{"compound": "Sn3S2Te2Se2", "system": "2D slab", "method": "PBEsol", "remark": "doubtful: the cell and its end members may not have kept one structure", "energy of mixing from Sn3S2Se4 and Sn3S2Te4 as such sheets [meV/atom]": -8.441}